Computed values

According to r²SCAN+rVV10, non-crystalline Hf0.5Ba0.24Si0.18La0.08OxNy (N/(N+O) = 0.42) (remark: a learned potential made the glass) has a mass density (ρ) of 7.09 g/cc.

At the r²SCAN+rVV10 level, non-crystalline SnO2-ZnO-Ga2O3 (26.3 mol% ZnO and 5.3 mol% Ga2O3, balance SnO2) (remark: a learned potential made the glass) shows a constant-volume specific heat (harmonic approximation, 100 K) of 0.171 J/(g K), a constant-volume specific heat (harmonic approximation, 150 K) of 0.254 J/(g K), a constant-volume specific heat (harmonic approximation, 200 K) of 0.318 J/(g K), a constant-volume specific heat (harmonic approximation, 250 K) of 0.366 J/(g K), a constant-volume specific heat (harmonic approximation, 300 K) of 0.402 J/(g K) and a constant-volume specific heat (harmonic approximation, 400 K) of 0.447 J/(g K).